DFT results

Crystal, Case, Functional, Remark, Mean effective coordination number of In, Mean bond length of In [Å], Mean Bader charge of In [e], Shortest distance from In to In [Å], Shortest distance from In to O vacancy [Å], Mean change in the bond vectors far from the dopants [Å]
a free-standing (101) film of 6 cation layers cut from tetragonal (P42/nmc) ZrO2, "indexed on a 3.6 × 3.6 × 5.2 Å cell, bare, doped with 2 In for Zr and 1 O vacancy per 45 Å² cell, dopants in the middle layers", r2SCAN+rVV10, not checked against measurements; the doped film is only metastable, 6.1, 2.213, 2.00, 3.63, 4.15, 0.15